Computed values

AgSnF6 [P-1], double counting: following, bands: r2scan, kelvin: 600 / r²SCAN+DMFT at 600 K with no U on the anions, paramagnetic / band gap of the paramagnetic state from DMFT: 2.2 eV / largest long-time local moment (z component, paramagnetic DMFT): 0.76 μ_B / maximum DMFT instantaneous local moment √⟨m_z²⟩: 0.88 μ_B